Computed values

| compound | symmetry | system | method | remark | result | lab value |
|---|---|---|---|---|---|---|
| Sc<sub>20</sub>Zr<sub>7</sub>N<sub>26</sub> | #166 | - | DFT (r2SCAN) | - | bulk modulus B 218 GPa | - |
| (411)-oriented Be<sub>2</sub>Ga<sub>2</sub>O<sub>5</sub> surface | #46 | - | DFT (r2SCAN) | - | surface energy γ 1.2 J/m² | - |
| Sr<sub>3</sub>SnI<sub>2</sub> | #70 | - | strained cells' stresses (r2SCAN+rVV10) | - | input longitudinal modulus for the AMSET calculation 38 GPa | - |
| K<sub>6</sub>NaCaSc(CN<sub>2</sub>)<sub>6</sub> | #160 | temperature: 300 | hybrid DFT (HSE06) | - | HSE06 lattice thermal conductivity κ<sub>lat</sub> in the c direction at 300 K from the phonon Boltzmann equation 0.67 W/mK | - |
| Rb<sub>2</sub>Co<sub>2</sub>PtTe<sub>6</sub> | #162 | temperature: 300 | DFT (r2SCAN) | - | LTC in the direction of easiest heat flow at 300 K from the phonon Boltzmann equation at the r2SCAN level 2.32 W/mK; lattice contribution to the thermal conductivity at 300 K (directional average, single isotope per element, r2SCAN + BTE) 1.78 W/mK; four-phonon (4ph) share of scattering among the phonons responsible for heat transport at 300 K from the Peierls–Boltzmann equation in r2SCAN 10.0 %; phonon mean-free-path at a normalised accumulated thermal conductivity of 0.5 at 300 K (Peierls–Boltzmann equation, r²SCAN) 24.2 nm; phononic thermal conductivity κ<sub>ph</sub> parallel to the crystallographic a axis at 300 K from the BTE at the r2SCAN level 2.32 W/mK; lattice thermal conductivity along the b axis at 300 K (BTE, r2SCAN) 2.32 W/mK | - |
| AlV<sub>3</sub>O<sub>6</sub>F<sub>2</sub> | #8 | - | r2SCAN+U | the magnetic order is undecided | magnetic moment per atom 0.3 μB/atom | - |
| NaCu<sub>3</sub>O<sub>2</sub> | #72 | - | r2SCAN+U | - | bulk modulus B 86 GPa | - |
| α-PbSnF<sub>4</sub> | #129 | - | hybrid DFT (HSE06) | - | computed energy band gap 4.2 eV | PbSnF4 (fluorite, Fm-3m): band gap = 3.5 eV (quenched to room temperature) |
| ZnSb<sub>2</sub> | #92 | temperature: 600, bands: hse06, carriers: holes, doping: 19 | strained cells' levels (r2SCAN, without spin-orbit coupling) | - | hole deformation potential 1.1 eV | - |
| Cd<sub>2</sub>AsI | #122 | temperature: 300 | Boltzmann equation in the hybrid HSE06+D3 | - | average lattice thermal conductivity at 300 K from the Boltzmann transport equation (HSE06) 0.84 W/mK; HSE06-BTE phonon thermal conductivity at 300 K, minimised over all directions 0.83 W/mK; anisotropy factor κ<sub>lat</sub>(max)/κ<sub>lat</sub>(min) at T = 300 K from the BTE with the HSE06 hybrid functional 1.06; mode-averaged relative phonon linewidth ⟨Γ/ω⟩ (HSE06 + BTE, 300 K) 4.94 %; relative coherence contribution to the lattice thermal conductivity at 300 K (BTE, HSE06) 13.67 % | - |
| InIrS<sub>3</sub> | #148 | - | r2SCAN+rVV10 | - | magnetic moment per atom 0.0 μB/atom | - |
| RbBa3Ca12Nb16O48 | Pmmm | - | DFT (r2SCAN) | - | computed energy band gap 0.0 eV | - |
| TlCl | #65 | - | DFT (r2SCAN) | - | ΔH<sub>f</sub> -1.2 eV atom⁻¹ | TlCl (Pm-3m): formation enthalpy = -204.1 kJ/mol (298 K) |
| (111)-oriented Li<sub>3</sub>Hg surface | #221 | - | DFT (r2SCAN) | - | surface energy γ 0.6 J/m² | - |
| Na2ZnPbSn4 | P1 | - | DFT (r2SCAN) | - | modulus of rigidity 18 GPa; tensile modulus 47 GPa | - |
| Cs<sub>3</sub>RbPb<sub>2</sub>Si<sub>2</sub> | #112 | - | hybrid DFT (HSE06) | - | computed smallest direct gap 1.18 eV; computed fundamental gap including spin–orbit effects 1.04 eV; calculated density 4.39 g/cc; energy relative to competing phases 21 meV atom⁻¹ | - |
| FeGa<sub>2</sub>(PO<sub>4</sub>)<sub>3</sub> | #63 | - | r2SCAN+U | - | ΔH<sub>f</sub> -2.3 eV atom⁻¹ | - |
| SrB<sub>2</sub>O<sub>4</sub> | #5 | - | DFT (r2SCAN) | - | ΔH<sub>f</sub> -2.9 eV atom⁻¹ | - |
| CdZn<sub>2</sub>As<sub>2</sub> | #137 | - | r2SCAN+rVV10 | - | calculated density 5.98 g/cc; energy relative to competing phases 4 meV atom⁻¹; cohesive energy 2.34 eV atom⁻¹ | - |
| NaZn<sub>2</sub>AlTe<sub>4</sub> | #121 | - | hybrid DFT (HSE06) | - | computed energy band gap 2.2 eV | - |
| ScTa<sub>3</sub>C<sub>4</sub> | #221 | - | DFT (r2SCAN) | - | spectral width of the hyperbolic region 0.00 eV; C* value in CIELAB colour space 3; L* 63; a* (CIE 1976 L*a*b*) 1; CIELAB yellow-blue coordinate b* -3; minimum plasma energy over polarizations 6.53 eV | - |
| NaLa<sub>3</sub>Al<sub>6</sub>Th<sub>4</sub>Si<sub>6</sub>O<sub>10</sub> | #160 | - | hybrid DFT (HSE06) | - | computed energy band gap 0.0 eV | - |
| ScAl<sub>5</sub>N<sub>5</sub> | #156 | - | DFT (r2SCAN) | - | ΔH<sub>f</sub> -1.5 eV atom⁻¹ | - |
| HfTa4Fe6Sb5 | I-4 | - | DFT (r2SCAN) | - | ΔH<sub>f</sub> -0.1 eV atom⁻¹ | - |